{"compound": "SrHfIr2Al", "space_group": "#119", "system": "Ta substitutional on Hf, substitution level 1/5", "method": "MS1", "density of states within about 0.4 eV of the Fermi level [states/eV per atom]": 0.522}
{"compound": "infinite-layer CaCuO2", "system": "Nb substitutional on Cu, substitution level 1/8", "method": "N12", "remark": "doubtful: it includes the strain energy of another functional's geometry", "substitution energy [eV]": -3.50}
{"compound": "Cd3Zn2Se2Te3", "space_group": "Cm", "system": "In substituting for Cd (next to 4 Se), 1 in 9", "method": "r²SCAN+D4", "remark": "doubtful: the moment doesn't fit the electron count, so bands are partly filled on this k-mesh", "net spin moment of the cell [μB]": 0.778, "largest spin moment on one atom [μB]": 0.180}
{"compound": "NaCl-type BaPo", "method": "DFT (PBEsol)", "shear modulus (Hill average) [GPa]": 15.99, "Young's modulus (Hill average) [GPa]": 40.51, "elastic constant C11 [GPa]": 71.46, "elastic constant C12 [GPa]": 7.76, "elastic constant C44 [GPa]": 9.68, "Poisson's ratio (Hill average)": 0.267}
{"compound": "La2Rh3PdSn2", "space_group": "#156", "system": "Al substitutional on Sn (next to 3 Pd and 3 Rh), substitution level 1/8", "method": "r2SCAN meta-GGA", "substitution energy [eV]": -0.14}
{"compound": "chalcopyrite CuBSe2", "space_group": "I-42d", "system": "Ru substituting for Cu, 1 in 8", "method": "DD-r²SCANH", "remark": "doubtful", "calculated widest gap near the Fermi level [eV]": 0.330, "net spin moment of the cell [μB]": 1, "largest spin moment on one atom [μB]": 0.686}
{"compound": "Sr2HgO2Br2", "space_group": "#12", "system": "Zn substitutional on Hg, substitution level 1/4", "method": "HISS", "calculated widest gap near the Fermi level [eV]": 5.255, "calculated gap between filled and empty levels [eV]": 5.255}
{"compound": "MgPd2Sb", "space_group": "Fm-3m", "system": "(110) surface, 6.8 Å film", "method": "HSE03+SOC", "density of states within about 0.2 eV of the Fermi level [states/eV per atom]": 0.481}
{"compound": "Sc2InSe", "space_group": "#194", "system": "(11-20) surface, 9.1 Å thick", "method": "HSE06 hybrid DFT", "work function [eV]": 3.00}
{"compound": "YIrBi", "space_group": "#189", "system": "(10-10) surface, 19.7 Å thick", "method": "r2SCAN meta-GGA", "surface energy [J/m²]": 1.03}
{"compound": "MgB4", "space_group": "#62", "system": "Fe substitutional on B (6-fold site), substitution level 1/32", "method": "r2SCAN meta-GGA", "lattice constant a [Å]": 5.489, "lattice constant b [Å]": 4.402, "lattice constant c [Å]": 7.524, "mean distance from the doped site to its 6 nearest neighbours [Å]": 1.980, "change in volume per atom [%]": 2.335}
{"compound": "pilsenite (Bi4Te3)", "space_group": "#166", "system": "Mg substitutional on Bi (3-fold site), substitution level 1/16", "method": "DFT (PBEsol)", "calculated gap between filled and empty levels [eV]": 0.000}